bare W(110), reaction [C2H3O2]* + Ru(EtCp)2 → EtCp* + [C2H3O2]Ru(EtCp)* (Ru(EtCp)2 = bis(ethylcyclopentadienyl)ruthenium) at a full inhibitor layer of acetic acid (bound by AcOH → C2H3O2* + ½ H2; 7.4 per nm²), 1.48 nm² cell, gas at 10 Pa
functional: transition-state theory on optB88-vdW//r2SCAN+rVV10
remark: not checked against measurements; from a constrained structure, not a true saddle; the final products' energy is unknown; with estimated vibrations
lg(r_net / s⁻¹) per site, competing pathways excluded, T = 150 °C: -102.9
lg(r_net / s⁻¹) per site, competing pathways excluded, T = 250 °C: -83.6
lg(r_net / s⁻¹) per site, competing pathways excluded, T = 350 °C: -70.5

tungsten atom replacing zirconium in a free-standing 1T-ZrS2 monolayer
functional: r2SCAN+rVV10
remark: such values missed their lab check
E(0/-) - E_VBM: 1.19 eV
E_CBM - E(0/-): 0.35 eV
CTL (0/-1) w.r.t. vacuum: -5.61 eV

pair of neutral Mo and Ba atoms in vacuum, lowest electronic state found, classical scattering by the repulsive part of the potential, by centre-of-mass energy
functional: scalar-relativistic LDA
remark: not checked against measurements
cross section for momentum transfer at an energy of 100 eV: 5.41 Å²
cross section for momentum transfer at an energy of 300 eV: 3.50 Å²
cross section for momentum transfer at an energy of 1000 eV: 1.94 Å²
cross section for momentum transfer at an energy of 3000 eV: 1.05 Å²

SrZn5 (space group #62), r2SCAN structure, axes b < c < a
functional: PBEsol + Boltzmann transport with a constant mean free path
remark: the same calculation in r2SCAN missed its lab check; a component's sign depends on the scattering that is assumed
normal Hall coefficient at 295 K (low field along a, negative for n-type conduction): 3.07 ×10⁻¹⁰ m³/C
295 K ordinary Hall coeff. (low field, B along b, − for electrons, + for holes): 1.84 ×10⁻¹⁰ m³/C
RH (ordinary, B → 0, B ∥ c, T = 295 K, negative if electron-like): 3.10 ×10⁻¹⁰ m³/C
directional mean of the ordinary Hall coefficient for ωcτ ≪ 1 at 295 K (RH < 0 for electrons): 2.67 ×10⁻¹⁰ m³/C

AlEt3 adsorbed on bare Si0.5Ge0.5(100), with buckled dimers (p(2×2)), coverage 0.82 per nm², intact
functional: HSE06-D3//r2SCAN+rVV10
remark: the same calculation in r2SCAN+rVV10 missed its lab check; one random arrangement of the alloy; counts from the monomer, though the vapour can be largely dimers; at best metastable, as a reacted form is lower in r2SCAN+rVV10
adsorbate binding energy Eb (more negative = stronger binding): -1.47 eV

restructured amorphous InGaZnO4 surface bearing OH groups following uptake of 1.7 HF per nm², 1.16 nm² cell
functional: r2SCAN+rVV10
remark: a rebuilt layer, which a real surface needn't reach; one patch of a glass that a learned potential made
average Bader charge on added H atoms coordinated to 1 O: 0.61 e
r(H-O), average bond length for added H atoms bonded to 1 O: 0.977 Å

cyclo[CCH2CH2CH(O)CHCH2CH2CH](ads) on Rh(211)
functional: rev-vdW-DF2
remark: this method missed its lab check
formation energy referenced to gas-phase H2O, CH4 and H2: 6.62 eV

unsupported (110) nanosheet of 5 cation layers taken from the Pbcn polymorph of TiO2 (isostructural with α-PbO2), indexed on a 4.5 × 5.5 × 4.9 Å cell, bare
functional: LDA on r2SCAN+rVV10 geometries
remark: not checked against measurements
E_surf (mean of both faces): 1.20 J/m^2
magnitude of the vacuum potential step across the slab: 0.02 eV

tetragonal P42/nmc phase of ZrO2 in which aluminum replaces 12.5% of the cations, filling consecutive cation planes normal to the polar phase's b axis one at a time, and 3.12% of the oxygen atoms are removed for charge balance, stress-free, Zr28Al4O62 cell
functional: r2SCAN+rVV10
effective coordination number of aluminum: 4.2
average bond length of Al: 1.805 Å
effective coordination number of zirconium: 6.7
average bond length of Zr: 2.152 Å
effective coordination number of oxygen: 3.1
average bond length of O: 2.091 Å

gaseous GeH2Et2, name: diethylgermane
functional: binary-encounter-Bethe (BEB) theory on Hartree-Fock orbitals with an ωB97M-V threshold
remark: not checked against measurements
total electron-impact ionization cross section at 70 eV: 15.2 Å²
total electron-impact ionization cross section at 100 eV: 14.6 Å²
total electron-impact ionization cross section at 200 eV: 11.3 Å²
total electron-impact ionization cross section at 500 eV: 6.50 Å²
total electron-impact ionization cross section at 1000 eV: 3.91 Å²

alpha-alumina, C_O center, charge -2, atom: C with 5 Al at 1.88 to 2.00 Å, part of the defect
functional: HSE06 ΔSCF on r2SCAN geometries
remark: such values missed their lab check
C 1s core-level binding energy shift relative to substitutional C on the Al site in charge state +1: -13.14 eV

gaseous MoO2Cl(NH2)⁻, doublet, anion of: amidochlorodioxomolybdenum
functional: ωB97X-D3(BJ)
remark: a structure keeps a stray imaginary mode
charge on the Mo atom from Hirshfeld population analysis (HPA): 0.66 e
Hirshfeld charge per O atom: -0.49 e
charge on the Cl atom from Hirshfeld population analysis (HPA): -0.39 e
sum of Hirshfeld atomic charges in the amido ligand: -0.29 e
unpaired spin population on molybdenum from Hirshfeld analysis: 0.81
unpaired spin population on each oxygen from Hirshfeld analysis: 0.04